First-principles data

| crystal | space group | case | method | remark | result |
|---|---|---|---|---|---|
| Ba4SrCa3Te8 | R-3m | - | TM | doubtful: it includes the strain energy of another functional's geometry | formation energy from the elements -1.78 eV/atom |
| La2CoAlO6 | R-3 | - | PBEsol+SOC | - | electron effective mass 1.46 m0 |
| CsFe2Se3 | Cmcm | (110) surface, 14.8 Å film | DFT (PBEsol) | - | avg. NN distance r<sub>NN</sub> 2.455 Å; vertical distance between the film's topmost and bottommost nuclei 12.99 Å; closest atom–atom distance 2.229 Å |
| CN<sub>2</sub>OZr<sub>4</sub> | Cmmm | - | r2SCAN meta-GGA | - | average DOS within approximately ±0.4 eV of the Fermi level 0.274 states/eV per atom; VRH shear modulus G 137.7 GPa; polycrystalline Young's modulus (Hill) 344.9 GPa; mixing energy relative to Zr<sub>4</sub>C<sub>3</sub>O and Zr<sub>4</sub>N<sub>3</sub>O in the Cmmm structure -39.13 meV atom⁻¹; Poisson's ratio (Voigt–Reuss–Hill average) 0.253; speed of sound (longitudinal, polycrystalline) 7.675 km/s |
| K2AgAuTe2 | P-6m2 | (11-20) surface, 9.4 Å film | r2SCAN+D4+SOC | doubtful: it includes the strain energy of another functional's geometry | surface energy γ 0.39 J m-2 |
| ordered W<sub>1.5</sub>Mo<sub>1.5</sub>Pt | P4mm | substitutional palladium on the platinum site (next to 4 Mo and 8 W), 1 in 8 | rMS-RPBEl | - | average DOS within approximately ±0.4 eV of the Fermi level 0.792 states/eV per atom |
| BNbV | I4/mmm | (100) surface, 4.9 Å film | DFT (PBEsol) | - | surface energy γ 3.50 J m-2 |
| NaLaSe2 | R-3m | neutral Se vacancy, 52-atom cell | r2SCAN meta-GGA | doubtful: the moment doesn't fit the electron count, so bands are partly filled on this k-mesh | total magnetization of the cell 1.071 Bohr magnetons; largest local magnetic moment (spin contribution) 0.070 Bohr magnetons |